Simulation summary

compound; space group; system; theory; remark; result
1T-platinum diselenide; #164; -; HSE06 hybrid DFT; -; density of states within about 0.4 eV of the Fermi level 0.148 states/eV per atom
Mn2CuGe; P4/mmm; neutral Ge vacancy, 32-atom cell; DFT-LDA; -; "density of states within about 0.4 eV of the Fermi level 0.833 states/eV per atom; spin polarisation near the Fermi level -31.42 %; largest spin moment on one atom 2.878 μB"
Ga3N2P; #156; Si substitutional on Ga (Si_{Ga}) (next to 1 N), on 1 of 12 sublattice sites; r2SCAN meta-GGA; -; density of states within about 0.4 eV of the Fermi level 0.114 states/eV per atom
Y2Nb2C3 (yttrium niobium carbide); #2; neutral N interstitial (N_{i}), cell size N_atoms = 35; vdW-DF3-opt1; -; density of states within about 0.4 eV of the Fermi level 0.437 states/eV per atom
Ni5Al2Ge; C2/m; Si substituting for Al, 1 in 8; DFT-LDA; doubtful: the average over energy may be far from the value at the Fermi level itself, and can even change the other way; density of states within about 0.4 eV of the Fermi level 0.560 states/eV per atom
ordered W0.5Mo0.5Si; #99; neutral Mo vacancy (V_{Mo}), cell size N_atoms = 32; HSE06 hybrid DFT; -; density of states within about 0.4 eV of the Fermi level 0.298 states/eV per atom
Hf3N (hafnium nitride); #167; -; OFR2; -; density of states within about 0.4 eV of the Fermi level 0.638 states/eV per atom
Ag10In3SnSb2 (silver indium tin antimonide); #6; neutral In vacancy (V_{In}) (next to 12 Ag), cell size N_atoms = 32; vdW-DF-cx; doubtful: a label or description may not fit the structure that was computed; density of states within about 0.4 eV of the Fermi level 0.326 states/eV per atom
Ba2Au4GaGe3 (barium gold gallium germanide); #115; neutral Ba vacancy (V_{Ba}), cell size N_atoms = 30; HSE12s; doubtful: the average over energy may be far from the value at the Fermi level itself, and can even change the other way; density of states within about 0.4 eV of the Fermi level 0.426 states/eV per atom
famatinite (Cu3SbS4); -; Bi substitutional on S (Bi_{S}), on 1 of 16 sublattice sites; HSE06 hybrid DFT; -; density of states within about 0.4 eV of the Fermi level 0.100 states/eV per atom
Zr3AlC2 MAX phase; P63/mmc; -; r2SCAN+SOC; -; density of states within about 0.4 eV of the Fermi level 0.266 states/eV per atom
TaRuNiCu intermetallic; #47; -; GGA-PBEsol; -; density of states within about 0.4 eV of the Fermi level 0.359 states/eV per atom
Ta5NbN3 (tantalum niobium nitride); #146; neutral N vacancy (V_{N}), cell size N_atoms = 36; SCAN+rVV10; -; density of states within about 0.4 eV of the Fermi level 0.441 states/eV per atom
YbRh6P4 (ytterbium rhodium phosphide); #143; Se substitutional on P (Se_{P}) (9-fold site), on 1 of 12 sublattice sites; HSE06 hybrid DFT; -; density of states within about 0.4 eV of the Fermi level 0.382 states/eV per atom
V9Zn2Si16 (vanadium zinc silicide); #1; two widely spaced dopants; HSE06 hybrid DFT; -; density of states within about 0.4 eV of the Fermi level 0.316 states/eV per atom
BaIrP (barium iridium phosphide); #198; -; HISS; -; density of states within about 0.4 eV of the Fermi level 0.238 states/eV per atom
YPt2Pd3 intermetallic; #12; Ir substitutional on Pt (Ir_{Pt}) (next to 6 Pd and 6 Pt), on 1 of 12 sublattice sites; r2SCAN+SOC; -; density of states within about 0.4 eV of the Fermi level 0.735 states/eV per atom
Pd14SnSb (palladium tin antimonide); #123; neutral Sn-on-Pd antisite defect (Sn_{Pd}) (site 4 of 5), cell size N_atoms = 32; SOGGA11; -; density of states within about 0.4 eV of the Fermi level 0.874 states/eV per atom
Sc2GeTe; #166; Sb substitutional on Te (Sb_{Te}), on 1 of 7 sublattice sites; GGA-PBEsol; -; density of states within about 0.4 eV of the Fermi level 0.307 states/eV per atom
Co2PdNi intermetallic; #187; neutral C interstitial (C_{i}), cell size N_atoms = 36; r2SCAN meta-GGA; -; "density of states within about 0.4 eV of the Fermi level 0.949 states/eV per atom; spin polarisation near the Fermi level -67.36 %; largest spin moment on one atom 2.089 μB"
La3Rh9B2Sb; #164; -; r2SCAN+SOC; -; density of states within about 0.4 eV of the Fermi level 0.653 states/eV per atom
V5Au; Cmmm; neutral V-on-Au antisite, 24-atom cell; MGGAC; -; density of states within about 0.4 eV of the Fermi level 1.023 states/eV per atom
MgCu6O8 (magnesium copper oxide); #225; neutral O self-interstitial (O_{i}), cell size N_atoms = 30; r2SCAN meta-GGA; -; density of states within about 0.4 eV of the Fermi level 0.484 states/eV per atom
LaCoNi intermetallic; #187; neutral Co-on-Ni antisite defect (Co_{Ni}), cell size N_atoms = 24; GGA-PBEsol; -; "density of states within about 0.4 eV of the Fermi level 1.083 states/eV per atom; spin polarisation near the Fermi level -10.25 %; net spin moment of the cell 1.798 μB; largest spin moment on one atom 0.998 μB"